First-principles data

At the PET-MAD-S 1.6 (machine-learned potential) level, monoclinic SnZrS2Se2 (space group Cm) shows a bulk modulus of 40 GPa. At the PBEsol level, hexagonal HgCaGe (space group P6_3mc) shows a calculated band gap of 0.00 eV.